Compound, Space group, Method, Result
RuPtPdNi5, P4/mmm, PET-OMat-S (machine-learned potential), enthalpy of formation 0.05 eV atom⁻¹
yttrium ruthenium zinc germanide (Y3RuZn3Ge2), "P-62m, hexagonal", v2-sregTM, "near-Fermi-level density of states (DOS, window half-width ≈ 0.2 eV) 0.489 states/eV per atom"